silicon, zirconium interstitial, charge 0, spin 1, about C3v symmetry, nucleus: Si with 4 Si at 2.33 to 2.49 Å and 1 Zr at 2.82 Å, 2.82 Å from the atom with the most spin, mean of 3 alike; HSE06 (remark: the ground state is unsure; not fully relaxed; the isotropic part lacks core polarization); ²⁹Si isotropic hyperfine coupling constant 2.34 MHz; silicon-29 dipolar hyperfine coupling constant (A∥ − A_iso)/2 -2.24 MHz